- Cl elimination from adsorbed NbCl5 to adsorbed NbCl4 on Si-terminated NbSi2(10-12) already carrying 7.8 Cl/nm², slab cell with a surface area of 1.53 nm²: harmonic transition-state theory on rev-vdW-DF2 (remark: this method missed its lab check on clean surfaces' barriers; the layer has a lower arrangement that the search missed; the saddle has no imaginary mode on a rigid slab; the surface itself rearranges; the layer rearranges into a higher form than its reference, and a lower one may exist; may be too fast, as any rise to the separated fragments isn't counted) log10(reaction probability per collision from the gas) at 300 °C, site blocking by the layer ignored -23.9
- H2O* → OH* + H* on Ir(111) precovered with 2.9 CH2CHCH2/nm², slab cell with a surface area of 1.03 nm²: harmonic transition-state theory on optB88-vdW//rev-vdW-DF2 (remark: the same calculation in rev-vdW-DF2 missed its lab check on clean surfaces' barriers; any barrier to entering the layer is left out) log10(reaction probability per collision from the gas) at 300 °C, site blocking by the layer ignored -4.8
- the reaction Co(acac)2* → Co(CH3C(O)CHC(CH2)O)(acac)* + H* on Co/Si-terminated CoSi(100) precovered with 6.4 Cl per nm², 1.56 nm² cell, acac: acetylacetonate: harmonic transition-state theory on optB88-vdW//rev-vdW-DF2 (remark: the same calculation in rev-vdW-DF2 missed its lab check on clean surfaces' barriers; any barrier to entering the layer is left out; may be too fast, as any rise to the separated fragments isn't counted) log10(reaction probability per collision from the gas) at 300 °C, site blocking by the layer ignored -7.0
- surface step Mo(C6H6)(CO)3* → Mo(cyclo[CCHCHCHCHCH])(CO)3* + H* on an Mo(110) surface pre-dosed with 9.1 CO per nm², slab cell with a surface area of 1.75 nm²: harmonic transition-state theory on RPBE//rev-vdW-DF2 (remark: the barrier may be too high, as the path starts above the reactants' lowest state; any barrier to entering the layer is left out; may be too fast, as any rise to the separated fragments isn't counted) log10(reaction probability per collision from the gas) at 300 °C, site blocking by the layer ignored -24.2
- splitting of surface-bound HCHO into surface-bound HCO and H on the rhodium (111) surface already carrying 1.9 ethylcyclopentadienyl ligands per square nanometer, slab cell with a surface area of 1.57 nm²: harmonic transition-state theory on rev-vdW-DF2 (remark: this method missed its lab check on clean surfaces' barriers; any barrier to entering the layer is left out) log10(reaction probability per collision from the gas) at 300 °C, site blocking by the layer ignored 0.0
- reaction Ru(Me-amd)2(CO)2* → Ru(Me-amd)(CO)2* + Me-amd* on Ru(0001) precovered with 5.0 CH3 per nm², 1.59 nm² cell, Me-amd: N,N'-dimethylacetamidinate: harmonic transition-state theory on rev-vdW-DF2 (remark: this method missed its lab check on clean surfaces' barriers; any barrier to entering the layer is left out; DFT didn't follow the whole path; may be too fast, as any rise to the separated fragments isn't counted) log10(reaction probability per collision from the gas) at 300 °C, site blocking by the layer ignored 0.0
- the reaction Al(N(CH3)2)3* → Al(N(CH3)2)2* + N(CH3)2* on Al-terminated RuAl(100) precovered with 3.1 N(CH3)2 per nm², 1.61 nm² cell: harmonic transition-state theory on rev-vdW-DF2 (remark: this method missed its lab check on clean surfaces' barriers; the layer rearranges into a higher form than its reference, and a lower one may exist; the search may have missed a lower arrangement of the layer; any barrier to entering the layer is left out; may be too fast, as any rise to the separated fragments isn't counted) log10(reaction probability per collision from the gas) at 300 °C, site blocking by the layer ignored 0.0
- the reaction SiH3N(CH3)2* → N(CH3)2* + SiH3* on Si-terminated tetragonal WSi2(112) precovered with 9.6 CO per nm², 1.24 nm² cell: harmonic transition-state theory on rev-vdW-DF2 (remark: this method missed its lab check on clean surfaces' barriers; the layer has a lower arrangement that the search missed; the surface itself rearranges; counts from the reactant's rearranged layer; the top may be too high, as its layer is in a higher form than the reactant's; the search may have missed a lower arrangement of the layer; may include a further rebuilding of the surface; the layer is metastable; may be too fast, as any rise to the separated fragments isn't counted) log10(reaction probability per collision from the gas) at 300 °C, site blocking by the layer ignored -13.4
- H transfer to the surface (SiH3CH3* → SiH2CH3* + H*) on the Si-terminated TaSi2(10-12) slab with a preadsorbed Ta layer of 17.7 atoms nm⁻², slab cell with a surface area of 1.53 nm²: harmonic transition-state theory on optB88-vdW//rev-vdW-DF2 (remark: the same calculation in rev-vdW-DF2 missed its lab check on clean surfaces' barriers; the layer has a lower arrangement that the search missed; further bonds break past the saddle) log10 of the reactive uptake coefficient per gas-surface collision at T = 300 °C 0.0
- Co(CO)3(NO)* → Co(CO)3* + NO* on Co-precovered, Si-terminated CoSi2(111) (5.4 Co/nm²), slab cell with a surface area of 1.12 nm²: harmonic transition-state theory on optB88-vdW//rev-vdW-DF2 (remark: the same calculation in rev-vdW-DF2 missed its lab check on clean surfaces' barriers; may be too fast, as any rise to the separated fragments isn't counted) log10 of the reactive uptake coefficient per gas-surface collision at T = 300 °C 0.0
- reaction SiH2I2* → SiH2I* + I* on Si-terminated C54-TiSi2(111) precovered with 3.9 (Cp) per nm², slab cell with a surface area of 1.82 nm²: harmonic transition-state theory on RPBE//rev-vdW-DF2 (remark: the layer has a lower arrangement that the search missed; the barrier may be far too high, as the top wasn't joined to the reactant; any barrier to entering the layer is left out; no saddle, as the path falls straight to the products) log10(reaction probability per collision from the gas) at 300 °C, site blocking by the layer ignored -24.9
- reaction MoH2Cp2* → MoH2(Cp)* + (Cp)* on Si-terminated tetragonal MoSi2(112) precovered with 6.1 Cl per nm², slab cell with a surface area of 1.65 nm²: harmonic transition-state theory on optB88-vdW//rev-vdW-DF2 (remark: the same calculation in rev-vdW-DF2 missed its lab check on clean surfaces' barriers; the surface itself rearranges; the layer rearranges into a higher form than its reference, and a lower one may exist; the search may have missed a lower arrangement of the layer; may include a further rebuilding of the surface; DFT didn't follow the whole path; may be too fast, as any rise to the separated fragments isn't counted) log10(reaction probability per collision from the gas) at 300 °C, site blocking by the layer ignored -18.3
- reaction Ni(CH2CHCH2)(Cp)* → Ni(CH2CHCH)(Cp)* + H* on Ni/Si-terminated NiSi(111) precovered with 2.6 N(CH3)2 per nm², slab cell with a surface area of 1.16 nm²: harmonic transition-state theory on optB88-vdW//rev-vdW-DF2 (remark: the same calculation in rev-vdW-DF2 missed its lab check on clean surfaces' barriers; the layer rearranges into a higher form than its reference, and a lower one may exist; the barrier may be too low, as DFT didn't follow the whole path; any barrier to entering the layer is left out; may be too fast, as any rise to the separated fragments isn't counted) log10(reaction probability per collision from the gas) at 300 °C, site blocking by the layer ignored -2.6
- the reaction CuI* → Cu* + I* on Al-terminated θ-CuAl2(001) precovered with 21.9 Cu per nm², 1.46 nm² cell: harmonic transition-state theory on r2SCAN+rVV10//rev-vdW-DF2 (remark: the same calculation in rev-vdW-DF2 missed its lab check on clean surfaces' barriers; the layer has a lower arrangement that the search missed; the barrier may be far too high, as the path may not begin at the reactant's lowest pose; the surface itself rearranges; counts from the reactant's rearranged layer; the top may be too high, as its layer is in a higher form than the reactant's; the layer is metastable) log10 of the reactive uptake coefficient per gas-surface collision at T = 300 °C 0.0
- reaction Pt(CH2CHCH2)2* → Pt(CH2CHCH2)(CH2CHCH)* + H* on Si-terminated PtSi(011) (axes b < a < c) precovered with 3.8 N(CH3)2 per nm², slab cell with a surface area of 1.58 nm²: harmonic transition-state theory on RPBE//rev-vdW-DF2 (remark: may be too fast, as any rise to the separated fragments isn't counted) log10(reaction probability per collision from the gas) at 300 °C, site blocking by the layer ignored -29.5
- reaction AlI3* → AlI2* + I* on Al-terminated γ-TiAl(110) precovered with 8.8 CH3 per nm², slab cell with a surface area of 1.37 nm²: harmonic transition-state theory on r2SCAN+rVV10//rev-vdW-DF2 (remark: the same calculation in rev-vdW-DF2 missed its lab check on clean surfaces' barriers; the layer has a lower arrangement that the search missed; the barrier may be too high, as the path starts above the reactants' lowest state; the saddle has no imaginary mode on a rigid slab; the surface itself rearranges; the search may have missed a lower arrangement of the layer; may include a further rebuilding of the surface; the layer is metastable; the slab's lower magnetic state isn't used; may be too fast, as any rise to the separated fragments isn't counted) log10(reaction probability per collision from the gas) at 300 °C, site blocking by the layer ignored -1.5